Calculated properties

Crystal  Symmetry  System  Method  Result
AlB2-type MgB2  P6/mmm  Nb substituting for Mg, 12.5% Nb  optPBE-vdW  electronic DOS in a window of about ±0.4 eV centered on the Fermi energy 0.279 states/eV per atom
tialite (aluminum titanate)  -  titanium-site iron, 1 in 6  PBEsol  substitutional energy 6.16 eV
Ba3NiO4  R-3c, no. 167  -  PBEsol+DMFT  maximum long-time d-shell magnetic moment in the paramagnetic phase 1.880 μ_B; maximum short-time (τ = 0) d-shell moment 1.924 μ_B
Zr8C4O  P-4m2  -  r2SCAN  a-axis length 4.634 angstrom; unit-cell edge length c 9.587 angstrom
YLu2AlLa12O4  Pmm2, no. 25  -  PBEsol  cell volume per atom 25.8 Å3/atom
YFe4Sn6  I-42m  -  MACE-MPA-0 (machine-learned potential)  stiffness matrix element C44 40.55 GPa; isotropic Poisson ratio (VRH) 0.286; longitudinal sound velocity v_l (polycrystalline) 4.207 km/s; shear sound speed (polycrystalline) 2.302 km/s; Debye characteristic temperature from elastic data 281.9 K
Mg2Pd5Au5  C2/m, no. 12  neutral vacant palladium site (next to 8 Au, 2 Mg and 2 Pd), 36-atom cell  HSE06  electronic DOS in a window of about ±0.4 eV centered on the Fermi energy 0.264 states/eV per atom
Y2Pd2Al  P4/mbm, no. 127  (101) surface, 11.7 Å film  optB88-vdW  electron work function 3.39 eV